- gaseous Mo(allyl)(CO)2, name: (allyl)dicarbonylmolybdenum: binary-encounter-Bethe (BEB) theory on Hartree-Fock orbitals with an ωB97M-V threshold (remark: not checked against measurements; Hartree-Fock's electronic state may differ from DFT's; a ground state's spin is unsure) total electron-impact ionization cross section at 8 eV 0.0951 Å², total electron-impact ionization cross section at 10 eV 0.794 Å², total electron-impact ionization cross section at 12 eV 1.88 Å², total electron-impact ionization cross section at 15 eV 3.55 Å², total electron-impact ionization cross section at 20 eV 6.92 Å², total electron-impact ionization cross section at 30 eV 12.4 Å²
- Si(100)-(2×1), with one NH2 and one H on each dimer, and every NH2 on the same side of the row, reaction N-H* + Si2Cl6 → N-Si(SiCl3)Cl2* + HCl (first ligand exchange; SiCl3 = trichlorosilyl), 1.18 nm² cell: HSE06-D3(BJ)//r²SCAN+rVV10 with a ωB97M-V cluster correction (remark: r2SCAN+rVV10 missed its lab check on barriers) activation barrier (from the adsorbed state) 0.35 eV, transition-state energy (relative to the separated reactants) -0.49 eV, reverse barrier (from the adsorbed products) 0.77 eV, overall barrier (largest rise from any state to a later one, desorption included) 0.84 eV
- InGaZnO4 in the amorphous state, O atom (bonded to 1 In, 1 Ga and 1 Zn at 1.81 to 2.10 Å), no defects, quench #7: HSE06 on r²SCAN geometries (remark: such values missed their lab check; a learned potential made the glass; the sign means little, as η is near 1) quadrupole coupling C_Q of ¹⁷O -3.39 MHz
- gas-phase dissociative ionization e⁻ + Ru(CO)3(PMe3) → Ru(CO)3 + PMe3⁺ + 2 e⁻: ωB97M-V//ωB97X-D3(BJ) (remark: not checked against measurements) thermochemical threshold energy at 0 K 9.84 eV